{"formula": "NaTcO(AsO₄)", "sg": "C2/c, #15", "xc": "r2SCAN meta-GGA", "formation energy from the elements [eV per atom]": -1.64}
{"formula": "Mg₃Sb₂As₄", "sg": "R3̄m, #166", "xc": "r²SCAN+rVV10", "formation energy from the elements [eV per atom]": -0.40}